Formula & Space group & System & Theory & Remark & Result \\
\hline
NiGa & Pm-3m & antiphase boundary on (110), with a shift of 1/2[1-11], after sliding sideways from the ideal structure & LDA on r²SCAN geometries & the same calculation in r2SCAN missed its lab check & fault energy 189 mJ/m² \\
gaseous WCl5(NHMe)⁻ & - & doublet, anion of: pentachloro(methylamido)tungsten & ωB97X-D3(BJ) & - & highest Hirshfeld spin population on one Cl atom 0.07; Hirshfeld spin population on the methylamido ligand 0.00 \\
an extra La atom in amorphous Si3N4 & - & charge +1, Fermi level at mid-gap, mean over cells' lowest sites & PBEsol on r²SCAN geometries & not checked against measurements; a learned potential made the glass; the guest binds to a flaw of the glass in some cells & solution energy (against bulk La) -2.10 eV; solution energy (against a free La atom) -6.84 eV \\
splitting of CH$_{3}$NC(CH$_{3}$)NC* into CH$_{3}$CNCH$_{3}$* + CN* on the mixed aluminum/rhodium-terminated RhAl(110) surface & - & - & optB88-vdW//rev-vdW-DF2 & the same calculation in rev-vdW-DF2 missed its lab check & activation barrier from the adsorbed reactant 0.82 eV \\
amorphous InGaZnO4 (cooled at 3 K/ps) & - & Zn atom (neighbours O at 2.02, 2.06, 2.07 and 2.12 Å; H at 1.72 Å; nearest metal Zn at 2.82 Å; 1.72 Å from the defect) at an O vacancy holding one H (charge +1; as H on metal; the missing O was bonded to 2 Ga and 1 Zn; nearest metals Ga at 1.8 Å, Ga at 2.0 Å, Zn at 2.7 Å, Zn at 2.9 Å and Zn at 3.2 Å) & DFT-r2SCAN & not checked against measurements; a learned potential made the glass; without the cell's charged background, about 0.2 eV higher per unit of positive charge; with the core hole its sign may differ & initial-state Zn 1s binding-energy shift (relative to its element's mean in the defect-free film) 0.20 eV; initial-state Zn 1s binding-energy shift (relative to the same atom without the defect) -0.18 eV \\
a 3-atom In cluster on bare TiN(100) & - & unreacted with the surface & RPBE & the same calculation in r2SCAN+rVV10 missed its lab check; the program warned about an electronic state & energy of the heaped or upright form less the flat-lying form 0.53 eV \\
cubic Al$_{2}$PtLi & Fm-3m & crystal structure from r2SCAN & LAK + Boltzmann transport with a constant mean free path & the same calculation in r2SCAN missed its lab check & ordinary weak-field Hall coefficient at 295 K (negative if electron-like) 2.35 ×10⁻¹⁰ m³/C \\
gas-phase dissociative electron attachment e⁻ + Ir(Me-amd)(C2H4)2 → Ir(Me-amd)(C2H4)⁻ + C2H4 & - & Me-amd: N,N'-dimethylacetamidinato & PBE0-D3(BJ)//ωB97X-D3(BJ) & not checked against measurements & thermochemical threshold energy at 0 K 1.31 eV \\
β-Si$_{3}$N$_{4}$(0001) with surface group densities of 6.0 nm⁻² for NH$_{2}$ and 6.0 nm⁻² for NH & - & etch step (*N)2(*NH)SiF + HF(g) + H2O(g) → (*N)2SiF2···*NH2 + H2O(g) (HF adding across the Si-N back bond (to *NH), with H2O as the proton's relay; biaxially strained by +4%), cell area 1.62 nm² & rev-vdW-DF2//r²SCAN+rVV10 & not checked against measurements & co-adsorption energy of both molecules before reaction (negative if bound) -1.15 eV; reaction energy (from the separated reactants to the separated products) 0.02 eV; reaction energy (from the separated reactants to the adsorbed products, before desorption) -0.55 eV; desorption energy of the gaseous product 0.57 eV \\
interstitial H$_{2}$ molecule in a-InGaZnO of composition In:Ga:Zn = 2:1:3 & - & average over sites adjacent to voids & HISS & a learned potential made the glass; not checked against measurements & lowest single-hop barrier (charge 0, from H2 to one H on metal and a hydroxyl) 0.56 eV; lowest single-hop barrier (charge 0, H2 moves to another place) 1.04 eV \\
α-quartz SiO2 & P3221 & Mg on Si's site next to N on O's site, charge +1, spin 1, about C1 symmetry, nucleus: O with 2 Si at 1.59 to 1.63 Å, 2.79 Å from the atom with the most spin & DFT-HSE06 & - & principal ¹⁷O hyperfine value (smallest in size) -5.63 MHz; principal ¹⁷O hyperfine value (middle in size) -6.06 MHz; principal ¹⁷O hyperfine value (largest in size) -11.9 MHz; core-polarization part of the isotropic ¹⁷O hyperfine coupling 1.42 MHz \\
Cu(111) (one adatom) & - & reaction CuBr* + PMe3(g) → CuBr(PMe3)* at the added Cu atom (originally bonded to 3 Cu), 1.37 nm² supercell & r²SCAN+rVV10 & not checked against measurements & reaction energy of the ligand's uptake -1.94 eV \\